compound	symmetry	method	result
V-Cr-Ga compound V2CrGa	No. 40	r²SCAN	resistivity × MFP, worst axis 22.0 ×10⁻¹⁶ Ω m²; charge-current spin polarization P_j 10 %
Pt4Ag3	Cm	r²SCAN	resistivity × MFP, worst axis 18.4 ×10⁻¹⁶ Ω m²
La6PSe3S2	C2/m	r2SCAN+rVV10	resistivity × MFP, worst axis 29.0 ×10⁻¹⁶ Ω m²
TmNiGe2 (thulium nickel germanide)	No. 63	r²SCAN	resistivity × MFP, worst axis 24.0 ×10⁻¹⁶ Ω m²
CaZn2Al2	P4/nmm	r²SCAN	resistivity × MFP, worst axis 13.5 ×10⁻¹⁶ Ω m²
Bi2GePd6	No. 71	r²SCAN	resistivity × MFP, worst axis 25.6 ×10⁻¹⁶ Ω m²
La2Pd6As (lanthanum palladium arsenide)	No. 12	r²SCAN	resistivity × MFP, worst axis 23.2 ×10⁻¹⁶ Ω m²
GaIn2Ir2NiTi3	No. 38	r²SCAN	resistivity × MFP, worst axis 119 ×10⁻¹⁶ Ω m²